First-principles data

r2SCAN+rVV10 gives LiTe₇ (Pm3̄m, no. 221) a magnetic moment of 0.00 Bohr magnetons per atom.
optB88-vdW predicts that ordered GeBr₀.₅Cl₁.₅ (P2₁, no. 4) has a magnetic moment of 0.00 Bohr magnetons per atom.
GGA-PBEsol predicts that BaRuB (P4/nmm, no. 129) has a magnetic moment of 0.21 Bohr magnetons per atom.
HSE predicts that Na₄WO₅ (P1̄, no. 2) has a magnetic moment of 0.00 Bohr magnetons per atom.
r²SCAN gives HfTa₁₀O₂₅ (P4̄m2, no. 115) (remark: the magnetic order is undecided) a magnetic moment of 0.01 Bohr magnetons per atom.
r2SCAN+rVV10 predicts that AgGa₂O₄H (R3̄m, no. 166) has a magnetic moment of 0.00 Bohr magnetons per atom.
r²SCAN predicts that MgHfSb (I4/mmm, no. 139) has a magnetic moment of 0.00 Bohr magnetons per atom.
GGA-PBEsol predicts that Au₄Sn₅ (I4/m, no. 87) has a magnetic moment of 0.00 Bohr magnetons per atom.